formula, system, method, remark, A_iso(¹H) [MHz], weakest principal hyperfine coupling to the hydrogen-1 nucleus [MHz], ¹H hyperfine coupling tensor principal component (intermediate in magnitude) [MHz], ¹H HFCC (largest-magnitude principal component) [MHz]
non-crystalline In–Ga–Zn oxide with [In]:[Ga]:[Zn] = 2:1:1, "H atom (neighbours Ga at 1.63 Å (which has 4 O), Zn at 1.91 Å (4 O); nearest O at 2.35 and 2.44 Å) at an O vacancy with one H 3.2 Å away (charge 0; as H on metal; the missing O was bonded to 2 Ga and 1 Zn; the metals nearest to the vacant site are Ga at 1.8 Å, In at 1.9 Å, Zn at 1.9 Å, Ga at 3.2 Å and Ga at 3.3 Å)", HSE06 on r²SCAN geometries, not checked against measurements; a learned potential made the glass; this form is never the stable one in HSE06, 6.1, 4.7, 5.3, 8.4
amorphous Ga-Zn oxide (Ga:Zn = 1:1), "H atom (neighbours Ga at 1.66 Å (which has 3 O), Ga at 1.83 Å (3 O); nearest O at 2.61 and 2.65 Å) at an O vacancy holding one H (charge 0; as H on metal; the missing O was bonded to 3 Ga; nearest metals Ga at 1.6 Å, Ga at 2.0 Å, Ga at 2.1 Å, Zn at 3.2 Å and Zn at 3.3 Å)", HSE06 on r²SCAN geometries, not checked against measurements; a learned potential made the glass; it may ionize in a larger cell; this form is never the stable one in HSE06, 114, 100, 102, 140
non-crystalline In–Ga–Zn oxide with [In]:[Ga]:[Zn] = 2:3:1, "H atom (neighbours Ga at 1.62 Å (which has 3 O), In at 2.17 Å (5 O); nearest O at 2.66 and 2.78 Å) at an O vacancy holding one H (charge 0; as H on metal; the missing O was bonded to 1 In, 2 Ga and 1 Zn; nearest metals Ga at 1.8 Å, Ga at 2.2 Å, In at 2.4 Å, Zn at 2.9 Å and Ga at 3.6 Å)", LAK on r²SCAN geometries, not checked against measurements; a learned potential made the glass; it may ionize in a larger cell; this form is never the stable one in HSE06, 5.5, 4.2, 4.3, 7.9
amorphous Ga-Zn oxide (Ga:Zn = 1:5), "H atom (neighbours Ga at 1.61 Å (which has 3 O), Zn at 1.92 Å (3 O); nearest O at 2.77 and 2.78 Å) at an O vacancy holding one H (charge 0; as H on metal; the missing O was bonded to 2 Ga and 1 Zn; nearest metals Ga at 1.7 Å, Zn at 2.0 Å, Ga at 2.9 Å, Zn at 3.0 Å and Zn at 3.3 Å)", r2SCAN, not checked against measurements; a learned potential made the glass; it may ionize in a larger cell; this form is never the stable one in HSE06, 20.5, 18.6, 18.9, 24.0
amorphous In-Ga mixed oxide with a molar In-to-Ga ratio of 1:1, "H atom (neighbours Ga at 1.55 Å (which has 3 O), In at 1.95 Å (6 O); nearest O at 2.33 and 2.38 Å) at an O vacancy with one H 3.1 Å away (charge 0; as H on metal; the missing O was bonded to 1 In and 2 Ga; the metals nearest to the vacant site are Ga at 1.9 Å, Ga at 2.2 Å, In at 2.2 Å, Ga at 2.6 Å and Ga at 3.5 Å)", r2SCAN, not checked against measurements; a learned potential made the glass; it may ionize in a larger cell; this form is never the stable one in HSE06, 8.9, 7.1, 7.8, 11.8
non-crystalline InGaZnO4, "H atom (neighbours Zn at 1.53 Å (which has 2 O); nearest O at 2.53 and 2.85 Å) at an O vacancy holding one H (charge 0; as H on metal; the missing O was bonded to 1 Ga and 2 Zn; nearest metals Zn at 1.8 Å, Ga at 1.9 Å, Zn at 2.0 Å, Zn at 2.7 Å and Zn at 3.3 Å)", r2SCAN, not checked against measurements; a learned potential made the glass; it may ionize in a larger cell; this form is never the stable one in HSE06, 151, 149, 150, 155
non-crystalline In–Ga–Zn oxide with [In]:[Ga]:[Zn] = 1:4:1, "H atom (neighbours Ga at 1.62 Å (which has 3 O), Ga at 1.88 Å (4 O); nearest O at 2.54 and 2.65 Å) at an O vacancy holding one H (charge 0; as H on metal; the missing O was bonded to 3 Ga and 1 Zn; nearest metals Ga at 1.7 Å, Ga at 1.9 Å, Ga at 2.5 Å, Zn at 2.7 Å and Ga at 3.6 Å)", r2SCAN, not checked against measurements; a learned potential made the glass; it may ionize in a larger cell; this form is never the stable one in HSE06, 10.3, 9.3, 9.4, 12.2
amorphous Ga-Zn oxide (Ga:Zn = 1:2), "H atom (neighbours Ga at 1.65 Å (which has 3 O), Zn at 1.94 Å (3 O); nearest O at 2.70 and 2.75 Å) at an O vacancy holding one H (charge 0; as H on metal; the missing O was bonded to 1 Ga and 3 Zn; nearest metals Zn at 1.7 Å, Zn at 2.0 Å, Zn at 2.1 Å, Ga at 2.2 Å and Zn at 3.3 Å)", LAK on r²SCAN geometries, not checked against measurements; a learned potential made the glass; this form is never the stable one in HSE06, 70, 60.0, 60.0, 91.0
amorphous Ga-Zn mixed oxide with a molar Ga-to-Zn ratio of 2:1, "H atom (neighbours Zn at 1.71 Å (which has 3 O), Ga at 1.84 Å (3 O); nearest O at 2.47 and 2.51 Å) at an O vacancy with one H 3.0 Å away (charge 0; as H on metal; the missing O was bonded to 2 Ga and 2 Zn; the metals nearest to the vacant site are Ga at 1.9 Å, Zn at 2.1 Å, Ga at 2.1 Å, Zn at 3.2 Å and Ga at 3.2 Å)", r2SCAN, not checked against measurements; a learned potential made the glass; this form is never the stable one in HSE06, 93, 88.0, 90.0, 101
non-crystalline In2O3, "H atom (neighbours In at 1.92 Å (which has 5 O), In at 2.11 Å (5 O); nearest O at 2.65 and 2.67 Å) at an O vacancy holding one H (charge 0; as H on metal; the missing O was bonded to 4 In; nearest metals In at 2.4 Å, In at 2.5 Å, In at 2.5 Å, In at 2.5 Å and In at 2.6 Å)", r2SCAN, not checked against measurements; a learned potential made the glass; it may ionize in a larger cell; this form is never the stable one in HSE06, 89, 86.7, 87.2, 93.2